Computed values

r²SCAN predicts that La4Pd4CuAg in Pmmm, No. 47 ((1,1) superlattice) has an average distance from Cu to its 2 nearest neighbors of 2.626 Å.

HSE06+D3 predicts that CuAgC4N6 in C2/m, No. 12 ((1,1) superlattice) has an average distance from Cu to its 2 nearest neighbors of 1.809 Å and an average distance from Ag to its 2 nearest neighbors of 2.036 Å.